DFT results

tetragonal MgZr₂ (I4/mmm, No. 139) was studied in r²SCAN, where its electron count per formula unit in the interstitial region equals 0.10.